Computed values

Formula	Symmetry	System	Functional	Calculated direct band gap [eV]
Al2In3PSb4(11-20) slab	R3m, rhombohedral	film 4.4 angstroms in thickness	HSE12s	2.056
Y2NBi(100) slab	P4/nmm, tetragonal	film 4.5 angstroms in thickness	r2SCAN+rVV10	1.018
InSb2Se(010) slab	P-1, triclinic	film 13.9 angstroms in thickness	hybrid DFT (HSE06)	1.317
SnPtS(100) slab	Pca21, orthorhombic	film 6.1 angstroms in thickness	hybrid DFT (HSE06)	1.830
Rb2HOBr(100) slab	P21/m, monoclinic	film 13.1 angstroms in thickness	hybrid DFT (HSE06)	4.547
Hg2Zn3S2Te3	Imm2	(010) surface, 6.4 Å film	MS0	0.603
Ga3Al2As3Sb2	Cm	(010) surface, 6.2 Å film	hybrid DFT (HSE06)	1.092
Cu2GeS2Se(010) slab	Imm2, orthorhombic	film 22.4 angstroms in thickness	GAM	0.150